CsRbBeCl4 (P2_1/m) by r2SCAN+rVV10 shifted to the HSE06 gap => direct absorption onset at α = 1 μm⁻¹ 7.25 eV, theoretical excess of the optical onset over the energy gap 0.28 eV, direct absorption onset at α = 10 μm⁻¹ 7.83 eV, direct contribution to the absorption coefficient at 589 nm 0.00 per μm, maximum theoretical PV efficiency for a 0.5-micrometer-thick absorber (direct absorption only) 0.0 %
Na2CaFeO4 (I-4) by r2SCAN+U shifted to the HSE06 gap => direct absorption onset at α = 1 μm⁻¹ 3.16 eV, theoretical excess of the optical onset over the energy gap 0.02 eV, direct absorption onset at α = 10 μm⁻¹ 3.29 eV, direct contribution to the absorption coefficient at 589 nm 0.00 per μm, maximum theoretical PV efficiency for a 0.5-micrometer-thick absorber (direct absorption only) 3.0 %
HgMn(SeCN)4 (I-4) by r2SCAN shifted to the HSE06 gap => direct absorption onset at α = 1 μm⁻¹ 3.50 eV, theoretical excess of the optical onset over the energy gap 0.29 eV, direct absorption onset at α = 10 μm⁻¹ 3.66 eV, direct contribution to the absorption coefficient at 589 nm 0.00 per μm, maximum theoretical PV efficiency for a 0.5-micrometer-thick absorber (direct absorption only) 1.2 %
BaCoPaO5 (C2/c) by r2SCAN+U shifted to the HSE06 gap => direct absorption onset at α = 1 μm⁻¹ 3.03 eV, theoretical excess of the optical onset over the energy gap 0.03 eV, direct absorption onset at α = 10 μm⁻¹ 3.56 eV, direct contribution to the absorption coefficient at 589 nm 0.00 per μm, maximum theoretical PV efficiency for a 0.5-micrometer-thick absorber (direct absorption only) 3.4 %